Calculated properties

formula; symmetry; functional; remark; net spin moment [μB per atom]
YCuO2; Pnnm; r²SCAN+U; -; 0.00
Ge5Si3; P63mc; HSE06; -; 0.00
AgThNTe; No. 129; r2SCAN; -; 0.00
Mn2FeAg2; P4/nmm; r2SCAN; -; 0.00
Cr2SiTe4; No. 227; r2SCAN; -; 0.96
GeSbPSe; No. 160; r²SCAN+rVV10; -; 0.00
MgTaVRh3Sb3; No. 8; SCAN; -; 0.00
MgNi2Sb; No. 225; r2SCAN; -; 0.00
TeO2; No. 152; HSE06; -; 0.00
CuInS2; No. 156; r2SCAN; -; 0.00
CaDy3Ni6P6O2; No. 51; r2SCAN; 4f moments left out; 0.00
RuOCl4; No. 79; r²SCAN+rVV10; -; 0.00